crystal	space group	case	method	remark	result
bcc W	-	substitutional Zr atom (Zr<sub>W</sub>)	PBEsol	this method missed its lab check	V<sub>rel</sub> 3.9 Å3; dE_f/dε for biaxial strain in the (110) plane, tension positive -91 meV/%; strain derivative of the defect formation energy under uniaxial tension along [100] -35 meV/%
amorphous multicomponent oxide with In, Ga and Zn cations in a mole ratio of 5:1:3	-	Zn atom (neighbours O at 1.98, 1.99 and 1.99 Å; H at 1.63 Å; nearest metal Zn at 2.86 Å; 1.63 Å from the defect) at interstitial H (charge -1; as H on metal; nearest metals Zn at 1.6 Å, Zn at 1.7 Å, Zn at 2.9 Å, In at 2.9 Å and Ga at 3.0 Å)	HSE06 ΔSCF on r²SCAN geometries	not checked against measurements; a learned potential made the glass; usually not the lowest form at this charge; without the cell's charged background, about 0.2 eV higher per unit of positive charge	Zn 2p chemical shift in binding energy, referenced to the average of all Zn sites in the defect-free film -0.16 eV
β-Si<sub>3</sub>N<sub>4</sub>(0001) surface with 6.0 NH<sub>2</sub> groups and 6.0 NH groups per nm²	-	etch step (*N)2(*NH)Zr(NH2) + HCl(g) → (*N)2(*NH)ZrCl + NH3(g) (HCl replacing NH2; Zr in place of the reacting Si atom; the site also has a dative bond to *NH), periodic slab with a lateral area of 1.50 nm²	r²SCAN+rVV10	not checked against measurements	reaction energy ΔE<sub>r</sub> (free reactants → free products) -1.52 eV; final-state energy relative to the separated reactants (products still adsorbed) -1.94 eV; energy required to desorb the volatile reaction product 0.42 eV
amorphous InGaZnO4 of low density (4.75 g/cm³)	-	O atom (bonded to 1 Ga and 2 Zn; 3.61 Å from the defect) at interstitial H (charge -1; as a hydroxyl; nearest metals Zn at 2.5 Å, In at 2.6 Å, Zn at 2.6 Å, In at 3.0 Å and Zn at 3.0 Å)	r2SCAN	not checked against measurements; a learned potential made the glass; it may ionize in a larger cell; metals trap two of the electrons, and in HSE06 such forms are almost never as stable as charge +1; without the cell's charged background, about 0.2 eV higher per unit of positive charge; with the core hole its sign may differ	O 1s BE shift (initial state only) vs. mean O BE of the defect-free film 0.04 eV; initial-state chemical shift of the O 1s XPS binding energy from the same atom's defect-free value 0.17 eV
the reaction SiFI* → SiI* + F* on Si-terminated IrSi(011) (axes b < a < c)	-	-	rev-vdW-DF2	not checked against measurements; an adsorbate has partly split	energy change of the surface reaction, each species adsorbed on its own 0.09 eV
the reaction cyclo[CH(SiH2)CHCHCHCH]* → (Cp)* + SiH2* on Si-terminated PtSi(011) (axes b < a < c)	-	-	rev-vdW-DF2	this method missed its lab check; a much lower path may exist	activation energy from the adsorbed reactant 1.19 eV
monoclinic HfO2	P21/c	C on O's site next to interstitial H, charge -1, on the O site with 4 Hf at 2.14 to 2.25 Å	r2SCAN	-	atoms-in-molecules (AIM) charge of one hafnium atom 2.1 Å from the defect's center 2.54 e; atoms-in-molecules (AIM) charge of one hafnium atom 2.2 Å from the defect's center 2.57 e; atoms-in-molecules (AIM) charge of one hafnium atom 2.3 Å from the defect's center 2.56 e; average net Bader charge of 2 oxygen atoms at a distance of 2.5 Å from the defect centre -1.33 e; atoms-in-molecules (AIM) charge of one oxygen atom 2.6 Å from the defect's center -1.35 e; atoms-in-molecules (AIM) charge of one oxygen atom 2.7 Å from the defect's center -1.30 e
CO/Cl/Si<sub>0.5</sub>Ge<sub>0.5</sub>(100)-(2×1) with 1 ML Cl, i.e. one Cl per surface dimer atom	-	0.82 intact molecules per nm²	rev-vdW-DF2//r²SCAN+rVV10	not checked against measurements; one random arrangement of the alloy	adsorption energy, negative when adsorption is favourable -0.09 eV
wz-ZnO:Na,Ga with 25% Na and 25% Ga as percentages of all cation sites	-	stress-free, single Zn<sub>24</sub>Na<sub>12</sub>Ga<sub>12</sub>O<sub>48</sub> special quasirandom structure, collective polarization reversal through the hexagonal-BN-like intermediate	PBEsol	not checked against measurements	barrier height for polarization switching 58.5 meV per formula unit; energy of the switched state relative to the initial state, with the dopant sites unchanged -2.7 meV per formula unit; half the switched polarization along c 78.5 μC/cm²
bare Cu(111) surface	-	reaction [C4H4N]* + HfCp(NMe2)3 → NMe2* + [C4H4N]Hf(C5H5)(NMe2)2* (HfCp(NMe2)3 = (cyclopentadienyl)tris(dimethylamido)hafnium) at a full inhibitor layer of pyrrole (bound by pyrrole → C4H4N* + ½ H2; 4.0 per nm²), 10 Pa gas pressure, 1.48 nm² cell	transition-state theory on optB88-vdW//r²SCAN+rVV10	not checked against measurements; from a constrained structure, not a true saddle; with estimated vibrations	log10[k(250 °C)/s⁻¹] for the adsorbed precursor state reacting -0.9
metal-ferroelectric-metal stack of (001)-oriented Pca2_1 ZrO<sub>2</sub> and Si-terminated CoSi<sub>2</sub>(001) at zero bias	-	8-cation-layer film, CaF2-type CoSi<sub>2</sub> electrodes strained to the film's lattice, monodomain, sharp interfaces, polarization referenced to the cubic fluorite phase	PBEsol in Quantum ESPRESSO on r²SCAN+rVV10 geometries	not checked against measurements	out-of-plane electric field E<sub>z</sub> inside the film (negative if antiparallel to P) 0.0 MV/cm
transition state of the gas-phase reaction MoH2Cp2 + Si(NH2)4 → MoH(NH2)Cp2 + SiH(NH2)3	-	singlet path; second reactant: a molecular model of an amino group; surface modeled: silicon nitride	ωB97X-D3(BJ)	-	interatomic distance R(Mo-H) of the cleaving bond 2.22 Å; Mo-H Mayer bond order (breaking bond) 0.35; interatomic distance R(Si-N) of the cleaving bond 1.87 Å; Si-N Mayer bond order (breaking bond) 0.74; forming Mo–N bond length 2.17 Å; Mayer bond order of the forming Mo-N bond 0.59
lone Cu adatom at a step of Rh(100) whose edge runs along a close-packed row	-	-	transition-state theory on r²SCAN+rVV10 with PBEsol's prefactor	this method missed its lab check on barriers; the program warned about an electronic state; the slab's magnetism may be an artefact; the prefactor is assumed, and may be tenfold off	rate constant k(25 °C) per path for descent of the step by the exchange mechanism 1.5e-10 s⁻¹; rate constant k(100 °C) per path for descent of the step by the exchange mechanism 4.7e-06 s⁻¹; rate constant k(250 °C) per path for descent of the step by the exchange mechanism 0.63 s⁻¹; rate constant k(400 °C) per path for descent of the step by the exchange mechanism 440 s⁻¹
zinc blende GaP	-	Na atom occupying a Ga lattice site (Na<sub>Ga</sub>), μ<sub>i</sub> = μ<sub>i</sub>(pure element) for every species	rev-vdW-DF2 with HSE06 band edges	not checked against measurements	defect formation enthalpy with the Fermi energy at midgap 2.36 eV; most stable charge state with the Fermi level at midgap -2 e
interstitial O at the (211) twin boundary in θ-CuAl2	-	A = 0.74 nm² per solute	RPBE	not checked against measurements	E<sub>seg</sub> at the most stable site, relative to a bulk CuAl<sub>2</sub> interstitial site (negative = bound) -0.39 eV
4H-SiC	No. 186	Be atom occupying a C lattice site (Be<sub>C</sub>), 2a site, CN = 4 (Si), d<sub>avg</sub> = 1.89 Å	DD-RSH-CAM	-	Be–C nearest-neighbour bond length for charge +4 1.82 Å; Be displacement from the ideal lattice site, charge state +4 1.88 Å; Be–C nearest-neighbour bond length for charge +3 1.82 Å; Be displacement from the ideal lattice site, charge state +3 1.92 Å; Be–C nearest-neighbour bond length for charge +2 1.83 Å; Be displacement from the ideal lattice site, charge state +2 1.88 Å
vitreous GeS<sub>2</sub>	-	reaction Ge-S + HF → Ge-F + H-S of one molecule with one Ge-S bond, arithmetic mean across 3 typical bonds	r²SCAN on r²SCAN+rVV10 geometries	barely checked against measurements; a learned potential made the glass; probably about 0.2 eV too low, to judge by coupled cluster on molecules	E(TS) − E(free molecule) − E(empty glass) 1.09 eV; E<sub>TS</sub> − E(lowest state of the molecule beside the bond) 1.06 eV
gas-phase reaction Te(OtBu)2 + NH3 → Te(NH2)(OtBu) + tBuOH	-	-	transition-state theory on PBE0-D3(BJ)	not checked against measurements; the barrier from the reactants' complex may be much higher	log10 of the reaction frequency per molecule (s⁻¹) in 100 Pa of co-reactant at 200 °C -6.7; log10 of the reaction frequency per molecule (s⁻¹) in 100 Pa of co-reactant at 300 °C -5.1; log10 of the reaction frequency per molecule (s⁻¹) in 100 Pa of co-reactant at 400 °C -4.0
Cl on O's site in amorphous Ga-Zn oxide (Ga:Zn = 1:1)	-	at an O site originally bonded to Ga at 1.83 Å, Ga at 1.88 Å, Zn at 1.99 Å	HSE06	a learned potential made the glass; not checked against measurements; one site in one model; includes a lasting rearrangement of the glass	ΔE for filling V_O with ½Cl<sub>2</sub> (q = 0 → +1, E<sub>F</sub> = E<sub>CBM</sub>, negative if favorable) -1.54 eV; ΔE for filling V_O with ½Cl<sub>2</sub> (q = +2 → +1, E<sub>F</sub> = E<sub>CBM</sub>, negative if favorable) -2.95 eV
methylated amorphous SiO2 (a model of SiOCH), with 2.8 Si-CH3 and 1.4 OH per nm²	-	reaction RuCpEt(CO)2 → Ru(C5H5)Et(CO)* + CO (RuCpEt(CO)2 = dicarbonyl(cyclopentadienyl)(ethyl)ruthenium) at a full inhibitor layer of acetic acid (bound by AcOH + OH* → C2H3O2* + H2O; 0.7 per nm²), 1.45 nm² cell	ωB97M-V//r²SCAN+rVV10	not checked against measurements; from a constrained structure, not a true saddle; one patch of a glass that a learned potential made; the slab may have a lower form	apparent barrier (transition state vs. separated reactants) 1.37 eV; surface reaction barrier starting from the adsorbed state 2.01 eV; ΔE<sub>TS</sub>, inhibited minus uninhibited surface, each at its best site -0.01 eV
wurtzite GaN	-	Hg atom occupying a Ga lattice site (Hg<sub>Ga</sub>)	r²SCAN with HSE06 band edges	such peaks were too low in GaN; this method missed its lab check on levels	vertical emission energy for radiative electron capture by the 0 state 1.96 eV
zinc-blende GaAs	F-43m	interstitial Zn, in the lowest form on its migration path	HSE06	the same calculation in r2SCAN missed its lab check	one third of the trace of the isotropic elastic dipole tensor, Tr(P)/3, in the +2 charge state with the Fermi energy at the valence-band edge (positive if the defect expands the lattice) 8.5 eV
monoclinic ZrO<sub>2</sub>	No. 14	Sn atom occupying a Zr lattice site (Sn<sub>Zr</sub>), charge +1, spin 1/2, about C1 symmetry, nucleus: Zr with 7 O at 2.04 to 2.25 Å, 2.22 Å from the atom with the most spin	r²SCAN on HSE06 geometries	-	⁹¹Zr nuclear quadrupole coupling constant (NQCC) -14.4 MHz; N↑ − N↓ in the atom's Voronoi cell -0.013 electrons
substitutional B at a top-layer Ru site of Al/Ru-terminated RuAl(110)	-	B displaced from the lattice site after relaxation	RPBE on rescaled rev-vdW-DF2 geometries	the same calculation in rev-vdW-DF2 missed its lab check on pure metals	substitution energy of B for Ru (B referenced to gas-phase BH<sub>3</sub> minus 3/2 H<sub>2</sub>, Ru to solid Ru) 0.03 eV; segregation energy relative to the equivalent site 4.2 Å below the surface (negative if this site is favored) -1.32 eV
aqueous conversion of [MoO2(OH)2(H2O)] (distorted trigonal bipyramidal, singlet) to [MoO2(OH)2] (tetrahedral, singlet)	-	balanced with H2O(l)	ωB97M-V/SMD//B3LYP-D4 with no outer waters	not checked against measurements	standard Gibbs energy difference (products − reactants) at 25 °C -6.1 kJ/mol
CH3CH2CH2CH3 adsorbed on Mo/Si-terminated tetragonal MoSi2(110)	-	-	rev-vdW-DF2	this method missed its lab check	surface binding energy of the adsorbate, E<sub>b</sub> (negative if bound) -0.56 eV; formation energy (reference species: CH<sub>4</sub>(g), H<sub>2</sub>(g)) 1.40 eV
bare Mo(110) vs. amorphous Si<sub>3</sub>N<sub>4</sub> (4.3 nm⁻² NH<sub>2</sub>, 4.3 nm⁻² NH)	-	initial uptake of MoCl5 after the inhibitor 1-hexyne (100 Pa; a full layer wherever it stays), precursor partial pressure 10 Pa	transition-state theory on optB88-vdW//r²SCAN+rVV10 (no better than guessing on published processes)	r2SCAN+rVV10 missed its lab check on sticking probabilities; first steps on ideal surfaces, not a film's selectivity; one patch of a glass that a learned potential made; the slab has a lower form; this approach missed its lab check on selectivity; uptake on Mo(110) may be too low; uptake on Si3N4 may be too high	log10 of the relative uptake rate on Mo(110) versus Si<sub>3</sub>N<sub>4</sub> at 250 °C -32.1; log10 of the relative uptake rate on Mo(110) versus Si<sub>3</sub>N<sub>4</sub> at 400 °C -26.0; log10 of the relative uptake rate on Mo(110) versus Si<sub>3</sub>N<sub>4</sub> at 550 °C -21.7
amorphous multicomponent oxide with In, Ga and Zn cations in a mole ratio of 1:1:2	-	Zn atom (bonded to 4 O at 1.95 to 2.06 Å), quenched sample no. 4, free of defects	LAK on r²SCAN geometries	such values missed their lab check; a learned potential made the glass	electric quadrupole interaction constant C_Q(⁶⁷Zn) -12.9 MHz
rhombohedral SrCu<sub>2</sub>Ga	No. 166	-	r2SCAN	not checked against measurements	spin-summed Fermi surface area 24.9 Å⁻²; v<sub>F</sub> (Fermi-surface average) 8.64 ×10⁵ m/s; density of states at the Fermi level 0.472 states/(eV atom)
isolated Si adatom on a 1T-HfS<sub>2</sub> monolayer	-	-	r²SCAN+rVV10	this method missed its lab check on barriers; may depend on the cell and k-mesh	lowest hopping diffusion barrier 0.514 eV
SH⁺ + AlH + 2e⁻ fragmentation channel of gas-phase AlH(SH) under electron impact	-	-	B2GP-PLYP-D3(BJ)//ωB97X-D3(BJ)	not checked against measurements	thermochemical threshold E<sub>th</sub>(0 K) 12.93 eV
gaseous ZrCl2(NH2)2	-	-	PBE0-D3(BJ)	-	permanent dipole moment 3.33 D; E<sub>HOMO</sub> -7.86 eV; calculated HOMO-LUMO energy gap 6.44 eV; zero-point energy (ZPE) 135.0 kJ/mol; standard-state entropy at 298 K 396 J/(mol K); ω of the strongest IR band (harmonic) 492 1/cm